Computed values

Task: estimate the r2SCAN molecular dynamics result for the recoil ejection of H from the surface of H-saturated Si(111) (one H per surface Si) after addition of 3.5 H/nm² (4.112 eV primary knock-on atom H in the topmost position, 1 H–Si bond to the slab, directed along the normal toward vacuum, 1.15 nm² cell, 0 K, one simulation).
Answer: max. H restoring force 2.74 eV/Å, height of the H atom above its initial position when the force peaks 0.80 Å, outgoing angle θ$_{out}$ measured from the normal as the H gets clear of the surface 45 deg, kinetic energy of the outgoing hydrogen atom transverse to the surface normal as it comes free 0.20 eV, instantaneous kinetic energy of the substrate atoms as the H breaks clear 0.04 eV and largest displacement of any substrate atom when the hydrogen atom breaks free of the surface 0.19 Å